tetragonal WMoO4 (space group I4_1md), temperature: 300; r²SCAN+U; Γ_4ph/Γ_total of heat-carrying phonons at 300 K (r2SCAN+U, BTE) 2.5 %; MFP above which phonons contribute half of κ_L at 300 K from the Boltzmann transport equation with r²SCAN+U 139.8 nm; enhancement of lattice thermal conductivity by isotopic purification at 300 K (r2SCAN+U) 2.4 %
tetragonal Tl5Fe8Te10 (space group I4/m), double counting: fixed, bands: r2scan, kelvin: 600; r²SCAN+DMFT at 600 K with a fixed double counting; sensitivity of the electrical resistivity to a factor-of-ten decrease in the assumed scattering rate 0.00 %; paramagnetic-state power factor at 600 K from dynamical mean-field theory 2.9 μW/(cm K²); paramagnetic DMFT electronic thermal conductivity at 600 K 2.6 W m⁻¹ K⁻¹
CdAlGe3Si3AsS (space group R3m), temperature: 300; r²SCAN; LTC in the direction of easiest heat flow at 300 K from the phonon Boltzmann equation at the r2SCAN level 23.57 W m⁻¹ K⁻¹; average lattice thermal conductivity κ_L at 300 K without isotope scattering (Boltzmann transport equation, r2SCAN) 20.30 W m⁻¹ K⁻¹; relative weight of four-phonon processes in the scattering of heat-conducting phonons at 300 K (r2SCAN Boltzmann transport) 13.4 %; MFP below which phonons contribute 50% of κ_lat at 300 K (r²SCAN, BTE) 70.2 nm; lattice thermal conductivity along the a axis at 300 K from the Boltzmann transport equation with r2SCAN 23.57 W m⁻¹ K⁻¹; lattice thermal cond. κ_latt ∥ b (T = 300 K, r2SCAN, Boltzmann eq.) 23.57 W m⁻¹ K⁻¹
trigonal Mg3BN (space group P-3m1); GGA-PBEsol; formation enthalpy -0.32 eV/atom